First-principles data

Within r2SCAN, Ni4BeSi in #99 (remark: the magnetic order is undecided) is found to have a maximum local moment m_max of 0.30 Bohr magnetons, a volume magnetization μ0M of 0.06 T, a Fermi-level spin polarization magnitude of 53 % and a FM stabilisation energy against the most favourable competing order of 1 meV per magnetic atom.
InSb3O6 in #5 was studied in HSE06, where its calculated min. direct gap equals 3.57 eV.
Within r2SCAN, the (100) Pd5AgHg2 surface in #123 is found to have a surface energy of 1.2 J/m².
Within DD-RSH-CAM with spin-orbit coupling, Cs8Zn3BeTi4O16 in C2 is found to have a calculated energy band gap of 7.3 eV.
Within r2SCAN, lanthanum silver oxysulfide in #129 is found to have a net spin moment of 0.0 μB per atom.
Within r2SCAN+rVV10, the (211) TaRu3C surface in #221 is found to have a surface energy of 2.5 J/m².
Within r2SCAN, Zn3BeSe4 in #121 is found to have a heat of formation of -0.9 eV/atom.
Sc2RhIr in #225 was studied in r2SCAN, where its heat of formation equals -1.1 eV/atom.
Ni4AsPO8F2 in #14 (temperature: 300) was studied in Boltzmann equation in PET-OMat, on a structure that the potential relaxed and DFT didn't, where its relative coherence contribution to the lattice thermal conductivity at 300 K (BTE, machine-learned potential) equals 20.71 %, its 4ph share of the total scattering rate of heat-carrying phonons at 300 K (phonon BTE with an ML potential) equals 5.4 %, its phonon MFP at 50% of cumulative κL at 300 K from the Boltzmann transport equation with an MLIP equals 28.0 nm, its a-axis lattice thermal conductivity at 300 K (BTE, machine-learned potential) equals 2.68 W/(m K), its lattice thermal conductivity κb at 300 K from BTE calculations with an ML potential equals 3.28 W/(m K) and its lattice thermal conductivity along [001] at 300 K obtained by solving the BTE with MLIP force constants equals 2.82 W/(m K).
Within r2SCANh, LiTaSF4 in #44 is found to have a cell volume per atom of 16 Å³ per atom.
Within a learned potential, on a structure that the potential relaxed and DFT didn't, CoBe8 in #139 is found to have an equilibrium volume V0 from ML force field relaxation only (no DFT relaxation) of 8.05 Å³ per atom, a formation energy from a machine-learning potential on its own relaxed structure without DFT relaxation of -0.075 eV/atom and an energy relative to competing phases from a machine-learning potential, on a geometry optimized with the potential but not with DFT of 41 meV per atom.
Within HSE06, Ag3NSeO3 in #161 is found to have a cell volume per atom of 16 Å³ per atom.
the (11-20) Ge4SbPTe4 surface in #160 was studied in r2SCAN, where its surface energy equals 0.4 J/m².
K2MgV2O7 in #113 was studied in r2SCAN+U, where its ρ equals 2.63 g cm⁻³ and its formation energy with respect to competing phases equals -3 meV per atom.
KBa3Mn6Ga2As8 in #164 (double counting: fixed, bands: r2scan, kelvin: 600) was studied in r2SCAN+DMFT at 600 K with a fixed double counting, where its relative change in resistivity for a tenfold reduction in the assumed scattering rate equals 18 %, its thermoelectric power factor S²σ of the paramagnetic phase at 600 K from DMFT equals 7.5 μW/(cm K²) and its κel (DMFT, PM phase, T = 600 K) equals 1.3 W/(m K).
Within r2SCAN+rVV10, AlGeAs in #44 is found to have a cell volume per atom of 23 Å³ per atom.